DFT results

rhombohedral intermetallic TaNi₄ (space group R-3m) by DFT-r2SCAN → energy of formation 0.19 eV per atom
monoclinic Sr₄Ca₂SnGeTe₈ (space group C2/m) by PET-OMat-S (machine-learned potential) → energy of formation -1.30 eV per atom
LaNiGe (space group P63/mmc) by DFT-HSE06 (remark: doubtful: it includes the strain energy of another functional's geometry) → energy of formation -0.77 eV per atom
AuPd5Sn6 (space group P-3m1) by DFT-r2SCAN → energy of formation -0.44 eV per atom
Ca2CoCuO4 (space group Immm), Immm order with 50% unlike pairs by BEEF-vdW (remark: doubtful: it includes the strain energy of another functional's geometry) → energy of formation -1.82 eV per atom
monoclinic gold zinc indium selenide AuZnInSe₃ (space group Cm), P1 site ordering, fraction of unlike pairs = 57% by DFT-PBEsol → energy of formation -0.38 eV per atom
orthorhombic iridium aluminum bismuth oxide IrAl₂BiO₈ (space group Cmmm) by DFT-PBEsol (remark: doubtful) → energy of formation -1.77 eV per atom
TiPdGe (space group P-6m2) by DFT-r2SCAN → energy of formation -0.66 eV per atom